Calculated properties

With ωB97M-V without VV10//ωB97X-D3(BJ), we obtain for gaseous TeMe(OtBu) (name: (tert-butoxo)(methyl)tellurium) (remark: not checked against measurements) a mean static electronic polarizability volume α′ of 16.2 Å^3. Calculations on a C atom (in C12H31MoN4; bonded to 3 H and N; C-N 1.46 Å; one of 2 alike) of reacted Mo(NtBu)2(NMe2)2 (turned into C12H31MoN4 (with H from the slab, on O)) on Si(100)-(2×1) slab with one OH at the same end of every dimer in a row and one H at the opposite end (coverage 0.42 per nm²) with r²SCAN on r²SCAN+rVV10 geometries (remark: the surface is metastable, as it has a lower form; other products may be lower) yield a net Bader charge of the carbon atom in the ground state of 0.41 e, a final-state Bader charge of C, including the core-hole charge of -0.77 e, a change in adsorbate Bader electron population from the ground state to the core-hole state (overestimates electron transfer) of 0.11 and a highest minus lowest initial-state C 1s core-level shift (CLS) among like atoms of 0.15 eV. Calculations on the product complex of the gas-phase silylation Co(Me-amd)2 + SiH4 → Co(Me-amd)(SiH3) + HMe-amd (quartet; HMe-amd: N,N'-dimethylacetamidine, Me-amd: N,N'-dimethylacetamidinate) with r²SCAN-D4//ωB97X-D3(BJ) (remark: not checked against measurements) yield a H(298 K) − ΣH(free reactants, 298 K) of -8.1 kJ mol⁻¹. Calculations on SiH2CH3 on Si-terminated tetragonal MoSi2(112) with 4.0 N(CH3)2 nm⁻² preadsorbed (1.24 nm² cell) with rev-vdW-DF2 (remark: this method missed its lab check on clean surfaces) yield an E_form (ref. CH4(g), SiH4(g), H2(g)) of -0.04 eV and a change in adsorption energy relative to the clean surface (positive = weaker binding) of 0.58 eV. Calculations on the recoil ejection of Ga from the surface of rearranged form of bare β-Ga2O3(010) (kick 50° from the outward normal at a random open azimuth to the Ga atom, which has 4 Ga-O bonds to the surface and lies 0.29 Å below the highest atom, 1.37 nm² cell at 0 K) with PBEsol on r²SCAN geometries (remark: not checked against measurements) yield an energy to remove a neutral Ga atom to infinity without relaxation of 11.76 eV. With PBEsol on r²SCAN+rVV10 geometries, we obtain for perovskite BaTiO3 with 1 Ga_Ti and 1 Ta_Ti substitutions in 8 formula units (lowest arrangement found, stress-free, space group Cm, pseudocubic axes a ≤ b ≤ c) (remark: not checked against measurements) an average tantalum Born charge along a of 7.93 e, an average Born dynamical charge of Ta along b of 7.93 e, a mean Z*cc(Ta) of 6.56 e, an average gallium Born charge along a of 4.42 e, an average Born dynamical charge of Ga along b of 4.42 e and a mean Z*cc(Ga) of 4.23 e. With HISS, we obtain for C on O's site next to La on Hf's site in monoclinic HfO2 (P21/c) (on the O site with 3 Hf neighbours at a mean 2.08 Å, net spin 1 μB at charge +2 and 2 μB at charge +1, in a metastable form at charge +2) (remark: it has rearranged away from the named sites; one charge is never the lowest (negative U); such values missed their lab check) an emission FWHM at 0 K for electron capture in charge state +2 of 0.61 eV. With RPBE ΔSCF on r²SCAN+rVV10 geometries, we obtain for a Cl atom (bonded to Si, and to Ti of the surface; Cl-Si 2.17 Å, Cl-surface Ti 2.71 Å) of intact adsorbed SiMeCl3 on clean TiN(100) surface (coverage 0.86 per nm²) (remark: its lab check passed, but had no case like this; at best metastable, as a reacted form is lower) a Cl 2p3/2 core-level binding energy relative to EF (calibrated against one experimental peak) of 200.03 eV. With LAK on r²SCAN geometries, we obtain for an O atom (bonded to 1 In and 2 Ga; 2.61 Å from the defect) at an O vacancy (charge +2; the missing O was bonded to 3 Ga; nearest metals Ga at 2.2 Å, Ga at 2.3 Å, Ga at 2.3 Å, Ga at 3.4 Å and In at 3.4 Å) in amorphous indium gallium oxide with an atomic In:Ga ratio of 1:5 (remark: such values missed their lab check; a learned potential made the glass) a C_Q(¹⁷O) of 4.41 MHz. Calculations on an O atom (bonded to 4 In; 3.10 Å from the defect) at an O vacancy (charge +2; the missing O was bonded to 3 In; nearest metals In at 2.2 Å, In at 2.3 Å, In at 2.4 Å, Ga at 3.6 Å and Ga at 3.8 Å) in amorphous indium gallium oxide with an atomic In:Ga ratio of 3:1 with r2SCAN meta-GGA (remark: such values missed their lab check; a learned potential made the glass; includes a lasting rearrangement of the glass) yield a C_Q(¹⁷O) of -0.94 MHz and an electric-field-gradient (EFG) asymmetry η of 0.11. With LDA on r²SCAN+rVV10 geometries, we obtain for a substrate-free Hf0.5Zr0.5O2 film with a thickness of 6 cation layers, cut parallel to the (100) plane of the polar Pca21 crystal (polar axis c, Hf and Zr in alternate planes, 1×2 cell, bare, doped with 1 Ta for Hf and 1 N for O per 51 Å² cell, dopants in the outermost cation layer at the face with the lower vacuum level before doping) (remark: not checked against measurements; the doped film is only metastable) an E_sol (monoclinic TaON consumed, monoclinic HfO2 released) of -0.054 eV per Ta and a vacuum-level offset relative to its undoped value (high-E_vac face minus low-E_vac face, labelled prior to doping) of 0.23 eV. Calculations on the point defect Se(Si) in zinc-blende Si0.5Ge0.5 (No. 216) (an ordered alloy, charge +1, spin 1/2, about Td symmetry, nucleus: Si with 4 Ge at 2.38 to 2.40 Å, 2.38 Å from the atom with the most spin, mean of 12 alike) with DD-PBE0 on HSE06 geometries yield a net spin within the atom's Voronoi cell of 0.009 electrons. Calculations on the gas-phase dissociation Sc(NMe2)3 → Sc(NMe2)2 + NMe2 with ωB97M-V//ωB97X-D3(BJ) (remark: not checked against measurements) yield a 0 K bond dissociation energy of 3.76 eV. With LAK ΔSCF on r²SCAN geometries, we obtain for an O atom (neighbours Zn at 1.92 Å (which has 4 O), Zn at 1.96 Å (4 O), Zn at 2.04 Å (5 O), Zn at 2.07 Å (4 O)) in amorphous gallium zinc oxide with an atomic Ga:Zn ratio of 1:5 (defect-free, quenched sample 3) (remark: not checked against measurements; a learned potential made the glass) an O 1s BE shift vs. mean O BE of the defect-free film of -0.14 eV. Calculations on Fe on Mo's site beside O on S's site in free-standing monolayer 2H-MoS2 with rev-vdW-DF2 (remark: not checked against measurements) yield a pairing energy for neutral defects (isolated defects minus complex) of -0.23 eV. Calculations on the band of the rock of CH3 bonded to Ru (the lower in wavenumber of 2 such; one mode per cell) at the reacting site after the step InMe3 → InMe2* + Me* on ruthenium(0001) carrying a quarter monolayer of oxygen in hcp hollows, (2×2) (1.0 nm² cell) with GGA-PBEsol (remark: such values missed their lab check in r2SCAN+rVV10; another conformer than in r2SCAN+rVV10; the product may have lower forms) yield a harmonic vibrational wavenumber ν̃ of 577 cm⁻¹. Calculations on an In atom (bonded to 6 O at 2.11 to 2.25 Å) in amorphous indium gallium oxide with an atomic In:Ga ratio of 2:1 (defect-free, quenched sample 5) with r²SCAN with semicore states (remark: such values missed their lab check, which had only other elements; a learned potential made the glass) yield a ¹¹⁵In nuclear quadrupole coupling constant (C_Q) of 205 MHz. Calculations on Al on Zr's site next to a vacancy of O in HfZrO4 (Pc) (polar orthorhombic phase, Hf and Zr in alternate (001) planes, charge 0, spin 1/2, on the O site with 2 Hf and 2 Zr at a mean 2.19 Å, about C1 symmetry, nucleus: Al with 6 O at 1.90 to 2.14 Å, part of the defect, 3.8 Å from the atom with the most spin) with HSE06 hybrid DFT (remark: the isotropic part lacks core polarization) yield an a_iso(²⁷Al) of -0.03 MHz and an axial part b of the aluminum-27 hyperfine interaction (A∥ = A_iso + 2b) of 0.37 MHz. With binary-encounter-Bethe (BEB) theory on Hartree-Fock orbitals with an ωB97M-V threshold, we obtain for gaseous ZrCl3(hfac) (name: trichloro(hexafluoroacetylacetonato)zirconium) (remark: not checked against measurements) a total ionisation cross section σ_ion for 12 eV electrons of 0.122 Å², a total ionisation cross section σ_ion for 15 eV electrons of 1.60 Å², a total ionisation cross section σ_ion for 20 eV electrons of 5.71 Å², a total ionisation cross section σ_ion for 30 eV electrons of 13.6 Å², a total ionisation cross section σ_ion for 50 eV electrons of 22.0 Å² and a total ionisation cross section σ_ion for 70 eV electrons of 25.1 Å². Calculations on an ordered monolayer of the alkene C14H12 (Ge-H* + R-CH=CH2 → Ge-CH2CH2R*, R = biphenyl-4-yl) on Ge(100)-(2×1):H with one H per dimer Ge (3.13 molecules per nm², 2 per cell) with BEEF-vdW on rev-vdW-DF2 geometries (remark: not checked against measurements) yield a monolayer formation energy per molecule from the uncoated substrate and the vapor (negative values favorable) of -1.53 eV. Calculations on a single Rh adatom on Zr(0001) with r²SCAN+rVV10 (remark: this method missed its lab check on barriers; the adatom is metastable, as it's lower once it enters or rearranges the surface; the slab's magnetism may be an artefact) yield an adatom migration barrier for hopping in the most favorable direction of 0.396 eV. Calculations on the Mg(Si)–C(i) pair in 4H-SiC (on the quasi-cubic site of Si, net spin 0 μB at charge +2 and 1 μB at charge +1, in a metastable form at charge +1) with r2SCAN meta-GGA (remark: the same atoms are lower as another defect) yield a mass-weighted displacement ΔQ between charge states +2 and +1 of 1.23 amu^½ Å and a maximum atomic displacement between charge states +2 and +1 of 0.16 angstrom. Calculations on the dissociation step MoO(HCl)(NH)(ad) → MoO(NH)(ad) + HCl(ad) on β-Mo2N(001) with mixed Mo/N termination with optB88-vdW//rev-vdW-DF2 (remark: the same calculation in rev-vdW-DF2 missed its lab check; the program warned about an electronic state; no saddle was found on the path) yield an activation energy along the proposed path, from the adsorbed reactant of 0.34 eV. With r²SCAN on r²SCAN+rVV10 geometries, we obtain for a surface Ti atom (bonded to 5 O and H; 0.9 Å below the adsorbate-free surface's top heavy atom) beside intact adsorbed trisilylamine on bare anatase TiO2(101) (coverage 0.86 per nm²) (remark: at best metastable, as a reacted form is lower; less sure, as electrons probably drifted into a level that the hole pulls down) a final-state Bader charge of Ti, including the core-hole charge of 2.05 e. With HISS, we obtain for the Al(Si)–C(Si) pair in beta-Si3N4 (No. 176) (net spin 1 μB at charge 0 and 0 μB at charge -1, in a metastable form at charge 0) (remark: such values missed their lab check) an E(q = 0, Req of q = -1) − E(q = 0, Req of q = 0) of 0.94 eV, a Huang-Rhys parameter for charge state 0, from the relaxed geometry of charge state -1 of 13, an effective phonon energy at charge 0, 0/-1 configuration coordinate of 65 meV, an E(q = -1, Req of q = 0) − E(q = -1, Req of q = -1) of 1.06 eV, a Huang-Rhys parameter for charge state -1, from the relaxed geometry of charge state 0 of 13 and an effective phonon energy at charge -1, 0/-1 configuration coordinate of 75 meV. Calculations on mode I cleavage on (0001) in tungsten sulfide (WS2) (No. 194) (2H polytype, cut between atomic planes 3.12 Å apart, with S outermost on both sides) with r²SCAN+rVV10 yield a decohesion energy without relaxation at a separation of 0.15 Å beyond the equilibrium interplanar spacing of 0.008 J/m^2, a decohesion energy without relaxation at a separation of 0.3 Å beyond the equilibrium interplanar spacing of 0.026 J/m^2, a decohesion energy without relaxation at a separation of 0.45 Å beyond the equilibrium interplanar spacing of 0.051 J/m^2, a decohesion energy without relaxation at a separation of 0.6 Å beyond the equilibrium interplanar spacing of 0.078 J/m^2, a decohesion energy without relaxation at a separation of 0.8 Å beyond the equilibrium interplanar spacing of 0.114 J/m^2 and a decohesion energy without relaxation at a separation of 1.05 Å beyond the equilibrium interplanar spacing of 0.156 J/m^2. Calculations on the point defect In(P) in indium phosphide (InP) (charge +2, spin 1, about C3v symmetry, nucleus: P with 4 In at 2.52 to 2.57 Å, 4.3 Å from the atom with the most spin, mean of 6 alike) with r²SCAN on HSE06 geometries (remark: the ground state is unsure; the isotropic part lacks core polarization) yield an isotropic ³¹P hyperfine coupling constant of 29.9 MHz and a ³¹P anisotropic hyperfine coupling constant b (A∥ = a + 2b) of 11.1 MHz. Calculations on a B atom (in BCl; bonded to Cl, and to 2 O of the surface) of the adsorbed product of the step O-H* + O-BCl2* → (O)2BCl* + HCl (earlier: BCl3 binds at O-H and loses Cl as HCl) on α-cristobalite SiO2(101) surface with 4.9 single silanol groups per nm² (coverage 0.61 per nm²) with r²SCAN+rVV10 (remark: the product may have lower forms) yield a bond distance R(B–Cl) of 1.79 angstrom, a distance from adsorbate B to the bonded surface O atom of 1.36 angstrom and a height above the topmost non-hydrogen atom of the adsorbate-free surface of 0.3 angstrom. Calculations on the point defect Pd(Os) in Os (No. 194) with PBEsol on r²SCAN geometries (remark: not checked against measurements) yield a heat of solution of Pd from bulk palladium of 0.90 eV. Calculations on the SnS2(1L)/Ga2Se3(1L) stack (polar Ga2Se3, α-In2Se3 prototype) (1×1 on 1×1 cells, the polar layer strained to fit, the polar layer's dipole towards SnS2, which lies on its fourfold side) with HSE06-D3(BJ) on r²SCAN+rVV10 geometries (remark: not checked against measurements; rough, as the gap is nearly or fully closed) yield an electric potential of the vacuum above relative to the vacuum below of 1.386 V. Calculations on the dissociation of adsorbed SiI3 into adsorbed SiI2 and I on Ni/Si-terminated NiSi(010) (b < a < c setting) with harmonic transition-state theory on rev-vdW-DF2 (remark: this method missed its lab check on barriers) yield a log₁₀(k_−1/s⁻¹), reverse step, per site with θ = 1 for each reacting adsorbate, T = 300 °C of 4.9. Calculations on the reaction Ru(dmbd)(CO)3* → Ru(CH3C(CH2)C(CH2)CH2)(CO)3* + H* on Al-terminated RuAl(100) precovered with 1.9 CH3CH(CH2)CH3 per nm² (1.61 nm² cell, dmbd: 2,3-dimethylbutadiene) with harmonic transition-state theory on rev-vdW-DF2 (remark: this method missed its lab check on clean surfaces' barriers; DFT didn't follow the whole path; may be too fast, as any rise to the separated fragments isn't counted) yield a log10(k1/s⁻¹), forward step, T = 200 °C of 0.2, a log10(k1/s⁻¹), forward step, T = 300 °C of 2.2 and a log10(k1/s⁻¹), forward step, T = 400 °C of 3.6.